First-principles data

[DFT-r2SCAN] Si in Fd3̄m, Cd dopant on the Si lattice site at the Shockley partial with 90° between its line and Burgers vector, Burgers vector 1/6⟨112⟩, line along ⟨110⟩, glide plane (111), core structure: glide set, with the double-period reconstruction, one defect per 15.4 Å of line: d_NN(Cd) at the dislocation core, q = 0 = 2.51 Å, Löwdin Q(Cd), core site, charge state 0 = 1.27 e, separation between the most favourable binding site and the centre of the dislocation core in charge state 0 = 0.9 Å, ΔV/V (Voronoi) of its most favorable site in the clean core (q = 0) = 2.3 %